First-principles data

* bare GaN(10-10), recoil ejection of Ga from the surface, kick 25° from the outward normal at a random open azimuth to the Ga atom, which has 3 Ga-N bonds to the surface and lies 0.26 Å below the highest atom, 0.99 nm² cell at 0 K, one trajectory after a recoil of 10.73 eV: r2SCAN molecular dynamics upward displacement of the Ga atom at 105.38 fs 3.51 Å, upward displacement of the Ga atom at 130.64 fs 4.04 Å